DFT results

Ca3Pd2 (space group R-3), neutral Ca monovacancy (V_Ca) (4-fold site), 30-site supercell, μ_Ca at the Ca-rich limit; PET-OMat-S (machine-learned potential); defect formation energy 2.02 eV
CaLaPd5As2 (space group P4/mmm), neutral native As interstitial (As_i), 36-atom supercell, elemental reference states; HSE06 hybrid DFT (remark: doubtful: it includes the strain energy of another functional's geometry); defect formation energy 2.09 eV
Hf3Rh2NiInAl2 (space group Cm), neutral Hf monovacancy (V_Hf) (site 2 of 2), 27-atom supercell, elemental reference states; r2SCAN+SOC (remark: doubtful: it includes the strain energy of another functional's geometry); defect formation energy 3.49 eV
Zr2TiN2 (space group C2/m), neutral Ti antisite on the Zr site (Ti_Zr) (4-fold site), 30-atom supercell, elemental reference states; DFT-LDA (remark: doubtful: it includes the strain energy of another functional's geometry); defect formation energy 0.48 eV
InBi4Se7 (space group P-3m1), neutral Se monovacancy (V_Se) (site 2 of 4), 36-atom supercell, elemental reference states; optPBE-vdW (remark: doubtful: it includes the strain energy of another functional's geometry); defect formation energy 1.03 eV
K2AcBiSe4 (space group P2/m), neutral native Se interstitial (Se_i), 32-atom supercell, elemental reference states; HSE06 hybrid DFT (remark: doubtful: it includes the strain energy of another functional's geometry); defect formation energy 0.58 eV
PdPbF6 (space group R-3m), neutral H interstitial (H_i), 32-atom supercell, elemental reference states; GGA-PBEsol; defect formation energy -0.30 eV
Li2TlBiCl6 (space group R-3), neutral Cl monovacancy (V_Cl), 30-atom supercell, elemental reference states; HSE06 hybrid DFT; defect formation energy 2.68 eV
BaVS2O8 (space group R-3), neutral O vacancy (3-fold site), 36-atom cell, from the pure elements; HSE06 hybrid DFT; defect formation energy 3.01 eV
Ti2NbCo3 (space group Imma), neutral Ti-on-Nb antisite, 24-atom cell, from the pure elements; DFT-LDA (remark: doubtful: it includes the strain energy of another functional's geometry); defect formation energy -0.27 eV
TiWMn4 (space group F-43m), neutral Ti monovacancy (V_Ti), 24-atom supercell, elemental reference states; MACE-MPA-0 (machine-learned potential); defect formation energy 3.95 eV
BaSr2Zn (space group C2/m), neutral O interstitial (O_i), 32-atom supercell, elemental reference states; r2SCAN meta-GGA; defect formation energy -5.36 eV
Pb5CdS3Se3 (space group Pmm2), neutral Cd interstitial, 24-atom cell, from the pure elements; r2SCAN+rVV10 (remark: doubtful: it includes the strain energy of another functional's geometry); defect formation energy 1.67 eV
Zr2VAl3 (space group R-3m), neutral V-on-Al antisite, 24-atom cell, from the pure elements; HSE06 hybrid DFT (remark: doubtful: it includes the strain energy of another functional's geometry); defect formation energy 0.91 eV
MgZn2Te3 (space group I-4m2), neutral F interstitial, 30-atom cell, from the pure elements; DFT-LDA (remark: doubtful: it includes the strain energy of another functional's geometry); defect formation energy -3.14 eV
NbMoN (space group P4/nmm), neutral Nb vacancy, 24-atom cell, from the pure elements; PET-MAD-S 1.6 (machine-learned potential); defect formation energy 3.25 eV